{"compound": "orthorhombic ScRh4In3 intermetallic", "space_group": "Pmmm", "system": "uniaxial strain ε = -3% along [010]", "method": "MS-B86bl", "D(E) averaged from about 0.2 eV below to about 0.2 eV above E_F [states/eV per atom]": 0.276}
{"compound": "cubic CdPd2Ag intermetallic", "space_group": "Fm-3m", "method": "r2SCAN", "D(E) averaged from about 0.2 eV below to about 0.2 eV above E_F [states/eV per atom]": 0.241, "average v_F [10⁵ m/s]": 8.774}
{"compound": "cubic titanium aluminum carbide Ti6Al2C", "space_group": "Fm-3m", "method": "LAK", "D(E) averaged from about 0.2 eV below to about 0.2 eV above E_F [states/eV per atom]": 0.976, "degree of spin polarisation around E_F [%]": -53.86, "maximum local spin moment [Bohr magnetons]": 0.299}
{"compound": "orthorhombic scandium tungsten boride ScWB2", "space_group": "Amm2", "system": "lattice fixed to that of TiWB2", "method": "PBEsol", "D(E) averaged from about 0.2 eV below to about 0.2 eV above E_F [states/eV per atom]": 0.309}
{"compound": "monoclinic Fe2Pd2Ni5 intermetallic", "space_group": "C2/m", "system": "(010) plane strained biaxially by -1.5%", "method": "r2SCAN", "D(E) averaged from about 0.2 eV below to about 0.2 eV above E_F [states/eV per atom]": 0.652, "degree of spin polarisation around E_F [%]": -59.76, "maximum local spin moment [Bohr magnetons]": 3.220, "ΔE vs. the undeformed cell [meV per atom]": 3.430, "average in-plane stress (tensile positive) [GPa]": -3.147}
{"compound": "tetragonal Sc5Pt4Li intermetallic", "space_group": "P4/mmm", "method": "LDA", "D(E) averaged from about 0.2 eV below to about 0.2 eV above E_F [states/eV per atom]": 0.736}
{"compound": "rhombohedral calcium palladium gallium germanide CaPdGaGe", "space_group": "R3m", "method": "vdW-DF2", "D(E) averaged from about 0.2 eV below to about 0.2 eV above E_F [states/eV per atom]": 0.482, "average v_F [10⁵ m/s]": 5.603}
{"compound": "tetragonal Al2NiCu2 intermetallic", "space_group": "I4/mmm", "method": "MS-PBEl", "D(E) averaged from about 0.2 eV below to about 0.2 eV above E_F [states/eV per atom]": 0.298}
{"compound": "tetragonal Ti4Mo intermetallic", "space_group": "I4/m", "system": "uniaxial strain ε = +1.5% along [100]", "method": "WC", "D(E) averaged from about 0.2 eV below to about 0.2 eV above E_F [states/eV per atom]": 1.547}
{"compound": "tetragonal CoAg2AuIn2 intermetallic", "space_group": "P-4m2", "system": "lattice fixed to that of CoPd2AuIn2", "method": "HSE06", "D(E) averaged from about 0.2 eV below to about 0.2 eV above E_F [states/eV per atom]": 0.361}
{"compound": "simple cubic Bi", "space_group": "Pm-3m", "method": "WC", "D(E) averaged from about 0.2 eV below to about 0.2 eV above E_F [states/eV per atom]": 0.552, "average v_F [10⁵ m/s]": 16.87}
{"compound": "RhCo5Ni4", "space_group": "P3m1", "system": "-0.75% biaxial strain in the (0001) plane", "method": "MS-PBEl", "D(E) averaged from about 0.2 eV below to about 0.2 eV above E_F [states/eV per atom]": 0.771, "degree of spin polarisation around E_F [%]": -55.97, "maximum local spin moment [Bohr magnetons]": 1.942}